Simulation summary

3R-copper indium oxide | LDA | maximum phonon frequency at Γ with the non-analytical term correction 727 1/cm
kyawthuite (bismuth antimonate) | r²SCANh | maximum phonon frequency at Γ with the non-analytical term correction 800 1/cm
orthorhombic palladium diselenide [Pbca] | r²SCAN | maximum phonon frequency at Γ with the non-analytical term correction 266 1/cm
cubic spinel zinc gallate | HSEsol | maximum phonon frequency at Γ with the non-analytical term correction 732 1/cm
spinel LiTi2O4 [Fd-3m] | r²SCAN+rVV10 (remark: the same as without the splitting, since it is a metal in r²SCAN+rVV10) | maximum phonon frequency at Γ with the non-analytical term correction 641 1/cm
Ti2AlC MAX phase [P63/mmc] | OFR2 (remark: the same as without the splitting, since it is a metal in OFR2) | maximum phonon frequency at Γ with the non-analytical term correction 650 1/cm
wurtzite GaN [P63mc] | r²SCAN+rVV10 | maximum phonon frequency at Γ with the non-analytical term correction 745 1/cm; vs experimental value: zone-centre LO phonon 735 cm⁻¹ (wurtzite, 298 K, A1, Raman)
rock-salt NaF [Fm-3m] | r²SCAN | maximum phonon frequency at Γ with the non-analytical term correction 423 1/cm | νLO(Γ) 423 1/cm; vs experimental value: zone-centre LO phonon 414 cm⁻¹ (infrared reflectivity oscillator fit)
CZTSe [I-42m] | RPBE (remark: the same as without the splitting, since it is a metal in RPBE) | maximum phonon frequency at Γ with the non-analytical term correction 206 1/cm
Ruddlesden-Popper strontium orthotitanate | r²SCAN+rVV10 | maximum phonon frequency at Γ with the non-analytical term correction 742 1/cm
chalcopyrite ZnSnP2 [I-42d] | HSE06+D3 | maximum phonon frequency at Γ with the non-analytical term correction 384 1/cm
zinc-blende AlP [F-43m] | r²SCAN0 | maximum phonon frequency at Γ with the non-analytical term correction 515 1/cm | νLO(Γ) 515 1/cm; vs experimental value: zone-centre LO phonon 62.1 meV (zincblende)
chalcopyrite-type zinc germanium phosphide | PBE+D3 | maximum phonon frequency at Γ with the non-analytical term correction 398 1/cm
potassium hexafluoroyttrate [P21/c] | B3LYP | maximum phonon frequency at Γ with the non-analytical term correction 459 1/cm
wakefieldite-(Nd) (neodymium vanadate) | PBE+U | maximum phonon frequency at Γ with the non-analytical term correction 916 1/cm
gadolinium orthoferrite (GdFeO3) | revPBE | maximum phonon frequency at Γ with the non-analytical term correction 534 1/cm
K3GdF6 [P21/c] | r²SCAN+D3 (remark: with HSE06's ε∞) | maximum phonon frequency at Γ with the non-analytical term correction 464 1/cm
tetragonal sodium thiophosphate | HSE06+D3 | maximum phonon frequency at Γ with the non-analytical term correction 589 1/cm
wurtzite zinc oxide | r²SCAN0 | maximum phonon frequency at Γ with the non-analytical term correction 611 1/cm; vs experimental value: zone-centre LO phonon 590 cm⁻¹ (wurtzite)
YbPO4 [I41/amd] | RPBE (remark: the same as without the splitting, since it is a metal in RPBE) | maximum phonon frequency at Γ with the non-analytical term correction 979 1/cm
gamma-copper(I) iodide [F-43m] | GGA-PBE | maximum phonon frequency at Γ with the non-analytical term correction 138 1/cm | νLO(Γ) 138 1/cm; vs experimental value: zone-centre LO phonon 18.7 meV (zincblende, 4 K)
Mg2Si [Fm-3m] | GGA-PBE | maximum phonon frequency at Γ with the non-analytical term correction 335 1/cm | νLO(Γ) 335 1/cm; vs experimental value: zone-centre LO phonon 350 cm⁻¹ (300 K, free-carrier Drude term subtracted, dispersive Fourier reflection spectroscopy)
cubic barium zirconate | revPBE+D3 | maximum phonon frequency at Γ with the non-analytical term correction 682 1/cm
hcp Mg [P63/mmc] | r²SCAN+D3 (remark: the same as without the splitting, since it has no polar mode) | maximum phonon frequency at Γ with the non-analytical term correction 275 1/cm
NaCl-type barium selenide | RPBE | maximum phonon frequency at Γ with the non-analytical term correction 159 1/cm | νLO(Γ) 159 1/cm; vs experimental value: zone-centre LO phonon 156 cm⁻¹
V2GeC MAX phase | BLYP (remark: the same as without the splitting, since it is a metal in BLYP) | maximum phonon frequency at Γ with the non-analytical term correction 624 1/cm
rhombohedral bismuth telluride [R-3m] | GGA-PBE | maximum phonon frequency at Γ with the non-analytical term correction 137 1/cm
geikielite (MgTiO3) [R-3] | B3LYP | maximum phonon frequency at Γ with the non-analytical term correction 817 1/cm
Ta4AlC3 MAX phase | RPBE (remark: the same as without the splitting, since it is a metal in RPBE) | maximum phonon frequency at Γ with the non-analytical term correction 660 1/cm
rutile ruthenium dioxide | BLYP (remark: the same as without the splitting, since it is a metal in BLYP) | maximum phonon frequency at Γ with the non-analytical term correction 650 1/cm
covellite copper(II) sulfide | r²SCAN+rVV10 (remark: the same as without the splitting, since it is a metal in r²SCAN+rVV10) | maximum phonon frequency at Γ with the non-analytical term correction 454 1/cm
osbornite (titanium nitride) | PBE+D3 (remark: the same as without the splitting, since it is a metal in PBE+D3) | maximum phonon frequency at Γ with the non-analytical term correction 538 1/cm